- amorphous indium gallium zinc oxide with an atomic ratio of In:Ga:Zn = 5:1:3, O atom (bonded to 2 In and 1 Zn; to 2 In and 2 Zn without the defect; 2.89 Å from the defect) at an O vacancy holding two H (charge 0; as two H on metals; the missing O was bonded to 2 In and 2 Zn; nearest metals In at 2.1 Å, Zn at 2.3 Å, In at 2.4 Å, Zn at 2.6 Å and Zn at 3.7 Å): LAK on r2SCAN geometries (remark: such values missed their lab check; a learned potential made the glass) ¹⁷O NMR quadrupolar coupling parameter C_Q 4.36 MHz
- amorphous indium gallium zinc oxide with an atomic ratio of In:Ga:Zn = 5:1:6, O atom (bonded to 2 In and 2 Zn; to 1 In and 3 Zn without the defect; 2.81 Å from the defect) at an O vacancy (charge 0; the missing O was bonded to 1 In and 2 Zn; nearest metals In at 1.3 Å, Zn at 1.7 Å, Zn at 2.7 Å, Zn at 2.8 Å and Zn at 3.2 Å): DFT-r2SCAN (remark: such values missed their lab check; a learned potential made the glass; includes a lasting rearrangement of the glass) ¹⁷O NMR quadrupolar coupling parameter C_Q -1.47 MHz, electric field gradient asymmetry parameter 0.58